r²SCAN run on hexagonal CePd2In (space group P63/mmc, hexagonal) finished: ρ = 9.03 g/cc, E_compound − E_competing phases = 3 meV/atom, atomisation energy per atom = 4.45 eV/atom, DOS at E_F = 0.72 per eV per atom
B3LYP, of the electrons alone, at long wavelengths run on triclinic Ba7MgW8O32 (space group P1, triclinic) finished: refractive index n = 1.751, birefringence Δn = 0.009
r²SCAN run on orthorhombic NbCo6Al5 (space group Cmmm, orthorhombic) finished: cell volume per atom = 12.0 Å^3/atom
r²SCAN run on cubic YScFe4 (space group F-43m, cubic) finished: site magnetic moment (max.) = 2.54 μ_B, saturation magnetic polarisation J_s = 0.89 T, magnitude of the spin polarisation of the Fermi-level density of states = 64 %, energy change from FM to the most stable non-FM ordering = 108 meV per magnetic atom